At the HSE06 ΔSCF on r²SCAN geometries level, a vacant In site (Vac_In) in InGaZnO₄ [P2/m, #10] (Ga and Zn ordered in rows, charge -3, on the In site with 6 O at 2.15 to 2.21 Å, atom: Zn with 5 O at 1.88 to 2.39 Å, 3.5 Å from the defect) (remark: such values missed their lab check, which had only other elements) shows a ΔBE(Zn 2p) vs. defect-free bulk of -0.93 eV.